CaO4Sc3 (space group R-3m, #166), (0001) slab by DFT-r2SCAN -> surface energy 0.92 J/m2
CaO4Zn3 (space group Pmn21, #31), (100) slab by DFT-r2SCAN -> surface energy 0.77 J/m2